Relaxed structures from a DFT study of the reaction Ru(acac)3* → Ru(CH3C(O)CHC(CH2)O)(acac)2* + H* on Ru(0001) precovered with 23.9 B per nm²

They can include metastable forms and reference structures, such as a clean host or a free molecule. Learned potentials proposed many of the starting structures, and made any amorphous part.

A slab (B38Ru100), relaxed in rev-vdW-DF2 with the first 50 atoms held:
138
Lattice="13.5531 0 0 -6.7765 11.7373 0 0 0 30" pbc="T T F"
Ru 0 1.565 6
Ru 2.711 1.565 6
Ru 5.421 1.565 6
Ru 8.132 1.565 6
Ru 10.842 1.565 6
Ru -1.355 3.912 6
Ru 1.355 3.912 6
Ru 4.066 3.912 6
Ru 6.777 3.912 6
Ru 9.487 3.912 6
Ru -2.711 6.26 6
Ru 0 6.26 6
Ru 2.711 6.26 6
Ru 5.421 6.26 6
Ru 8.132 6.26 6
Ru -4.066 8.607 6
Ru -1.355 8.607 6
Ru 1.355 8.607 6
Ru 4.066 8.607 6
Ru 6.776 8.607 6
Ru -5.421 10.955 6
Ru -2.711 10.955 6
Ru 0 10.955 6
Ru 2.711 10.955 6
Ru 5.421 10.955 6
Ru 1.355 0.782 8.138
Ru 4.066 0.782 8.138
Ru 6.777 0.782 8.138
Ru 9.487 0.782 8.138
Ru 12.198 0.782 8.138
Ru 0 3.13 8.138
Ru 2.711 3.13 8.138
Ru 5.421 3.13 8.138
Ru 8.132 3.13 8.138
Ru 10.843 3.13 8.138
Ru -1.355 5.477 8.138
Ru 1.355 5.477 8.138
Ru 4.066 5.477 8.138
Ru 6.777 5.477 8.138
Ru 9.487 5.477 8.138
Ru -2.711 7.825 8.138
Ru 0 7.825 8.138
Ru 2.711 7.825 8.138
Ru 5.421 7.825 8.138
Ru 8.132 7.825 8.138
Ru -4.066 10.172 8.138
Ru -1.355 10.172 8.138
Ru 1.355 10.172 8.138
Ru 4.066 10.172 8.138
Ru 6.777 10.172 8.138
Ru 0 1.584 10.226
Ru 2.731 1.584 10.239
Ru 5.421 1.564 10.236
Ru 8.146 1.579 10.221
Ru 10.848 1.575 10.227
Ru 1.362 3.885 10.239
Ru 9.489 3.876 10.232
Ru 2.736 6.233 10.226
Ru -2.699 6.261 10.199
Ru -0.023 6.261 10.224
Ru 8.103 6.29 10.206
Ru -1.351 8.631 10.244
Ru 5.435 10.94 10.218
Ru -1.353 3.898 10.309
Ru 4.053 3.904 10.284
Ru 6.785 3.908 10.267
Ru 5.419 6.302 10.278
Ru -4.048 8.62 10.287
Ru 1.351 8.59 10.275
Ru 4.077 8.619 10.256
Ru 6.764 8.599 10.292
Ru -5.412 10.928 10.289
Ru 0.008 10.947 10.255
Ru -2.73 10.953 10.274
Ru 2.713 10.958 10.281
Ru 9.499 5.465 12.244
Ru 6.849 0.812 12.337
Ru 12.193 0.766 12.309
Ru 1.339 5.469 12.3
Ru 1.338 0.777 12.353
Ru 4.121 0.77 12.391
Ru 9.448 0.832 12.387
Ru 5.457 3.11 12.408
Ru 8.103 3.158 12.435
Ru 6.809 5.476 12.353
Ru 2.641 7.74 12.397
Ru -2.688 7.806 12.425
Ru -0.024 7.793 12.432
Ru -1.307 10.262 12.449
Ru 4.061 10.288 12.431
Ru -1.351 5.456 12.456
Ru 4.061 5.48 12.52
Ru 6.78 10.204 12.462
Ru -0.085 3.065 12.595
Ru 2.65 3.107 12.642
Ru 10.824 3.137 12.616
Ru 5.394 7.876 12.645
Ru 8.2 7.869 12.568
Ru 1.375 10.029 12.661
Ru -4.06 10.261 12.722
B 3.84 8.748 13.792
B -2.913 6.017 13.937
B 5.483 6.127 13.858
B 2.696 1.336 13.993
B 10.961 1.422 13.996
B 1.22 3.993 13.95
B 4.125 4.013 14.033
B 2.633 4.894 14.043
B 1.409 11.65 13.978
B 0.134 0.075 14.063
B 5.516 1.438 14.131
B 9.784 4.363 14.1
B 8.38 6.291 14.082
B -1.258 8.901 14.088
B 4.033 2.259 14.159
B 6.638 3.926 14.244
B -0.366 4.543 14.236
B 1.263 7.141 14.151
B -3.865 7.404 14.247
B 7.132 8.809 14.211
B -2.896 8.943 14.236
B 1.864 0.029 14.336
B 12.704 1.357 14.335
B -1.399 2.929 14.33
B -2.085 4.53 14.302
B 8.185 4.494 14.338
B 2.187 8.649 14.312
B 0.455 8.69 14.329
B -4.585 8.972 14.327
B 2.947 10.205 14.302
B -5.699 10.323 14.337
B -0.098 10.274 14.291
B 6.463 0.146 14.36
B 9.941 0.123 14.355
B 6.642 7.273 14.388
B 1.112 5.52 14.604
B 6.934 5.62 14.646
B 5.345 3.048 14.717
